{"formula": "CdBaO2", "sg": "P3121, #152", "xc": "DFT (LDA)", "remark": "doubtful", "m_h* (harmonic average over directions) [m_0]": 4.203}
{"formula": "ordered Sn0.5Si0.5STe", "sg": "P21, #4", "xc": "r2SCAN+D3(BJ)", "remark": "doubtful", "m_h* (harmonic average over directions) [m_0]": 1.758}
{"formula": "GeSSe", "sg": "I212121, #24", "xc": "DFT-HSE06", "remark": "doubtful", "m_h* (harmonic average over directions) [m_0]": 0.595}
{"formula": "Ga2CaO4", "sg": "P21/m, #11", "xc": "DFT (LDA)", "remark": "doubtful", "m_h* (harmonic average over directions) [m_0]": 1.478}
{"formula": "RbK2NaI4", "sg": "P2/m", "xc": "DFT-r2SCAN", "m_h* (harmonic average over directions) [m_0]": 1.075}
{"formula": "Ag2Ba2SeTeCl2", "sg": "P4mm, #99", "xc": "SCAN", "m_h* (harmonic average over directions) [m_0]": 0.621}
{"formula": "ordered CaSn0.5Ge0.5Se2", "sg": "P2/m, #10", "xc": "AK13", "m_h* (harmonic average over directions) [m_0]": 0.369}
{"formula": "Th4N4Cl3F", "sg": "Cm, #8", "xc": "DFT-r2SCAN", "m_h* (harmonic average over directions) [m_0]": 1.074, "maximum phonon frequency at Γ (simulation cell) [cm-1]": 614.6}
{"formula": "HgAg2SiS3Te", "sg": "Cm, #8", "xc": "r2SCAN+D3(BJ)-ATM", "m_h* (harmonic average over directions) [m_0]": 0.727}
{"formula": "Ba3SiS5", "sg": "I4/mcm, #140", "xc": "DFT-PBEsol", "m_h* (harmonic average over directions) [m_0]": 0.616, "VRH shear modulus G [GPa]": 25.96, "Young's modulus E in the Hill approximation [GPa]": 65.27, "single-crystal elastic constant C11 [GPa]": 65.87, "single-crystal elastic constant C12 [GPa]": 26.49}
{"formula": "ordered KSe0.75S0.25", "sg": "P3m1, #156", "xc": "DFT (LDA)", "m_h* (harmonic average over directions) [m_0]": 0.787}
{"formula": "TlBaO6I", "sg": "P312, #149", "xc": "DFT-HSE06", "remark": "doubtful", "m_h* (harmonic average over directions) [m_0]": 6.261}
{"formula": "Cu2ZnI4", "sg": "P-42m", "xc": "DFT (LDA)", "m_h* (harmonic average over directions) [m_0]": 0.487, "VRH shear modulus G [GPa]": 15.62, "Young's modulus E in the Hill approximation [GPa]": 40.62, "single-crystal elastic constant C11 [GPa]": 47.16, "single-crystal elastic constant C12 [GPa]": 26.85}
{"formula": "Lu2S2Te", "sg": "Immm, #71", "xc": "DFT-r2SCAN", "m_h* (harmonic average over directions) [m_0]": 0.333}
{"formula": "BeLiAs", "sg": "P63mc, #186", "xc": "DFT-r2SCAN", "m_h* (harmonic average over directions) [m_0]": 0.234}
{"formula": "LiLuSTe", "sg": "R-3m, #166", "xc": "DFT (LDA)", "m_h* (harmonic average over directions) [m_0]": 0.623}
{"formula": "ordered Si1.75Ge1.25P4", "sg": "P1, #1", "xc": "N12", "remark": "doubtful", "m_h* (harmonic average over directions) [m_0]": 1.466}
{"formula": "TiCdCu2S2Se2", "sg": "C2, #5", "xc": "DFT-r2SCAN", "remark": "doubtful", "m_h* (harmonic average over directions) [m_0]": 0.971}
{"formula": "Nb2Cd2S7", "sg": "C2/m, #12", "xc": "optB86b-vdW", "m_h* (harmonic average over directions) [m_0]": 0.523}
{"formula": "K2CsP", "sg": "Fm-3m, #225", "xc": "PBEsol+D3(BJ)-ATM", "m_h* (harmonic average over directions) [m_0]": 0.813, "VRH shear modulus G [GPa]": 12.24, "Young's modulus E in the Hill approximation [GPa]": 30.74, "single-crystal elastic constant C11 [GPa]": 32.26, "single-crystal elastic constant C12 [GPa]": 15.40}
{"formula": "MnSrCs2Br6", "sg": "Fm-3m, #225", "xc": "DFT-PBEsol", "m_h* (harmonic average over directions) [m_0]": 0.915, "VRH shear modulus G [GPa]": 10.70, "Young's modulus E in the Hill approximation [GPa]": 28.03, "single-crystal elastic constant C11 [GPa]": 47.85, "single-crystal elastic constant C12 [GPa]": 12.77, "single-crystal elastic constant C44 [GPa]": 7.60}
{"formula": "AuAg2Na3C6", "sg": "C2/m, #12", "xc": "mBJ", "m_h* (harmonic average over directions) [m_0]": 1.039}
{"formula": "Tl2BiAsTe4", "sg": "P2/m", "xc": "DFT-r2SCAN", "remark": "doubtful", "m_h* (harmonic average over directions) [m_0]": 0.173}
{"formula": "CdLiNaO2", "sg": "C2/m, #12", "xc": "r2SCAN+D3(BJ)", "remark": "doubtful", "m_h* (harmonic average over directions) [m_0]": 0.940}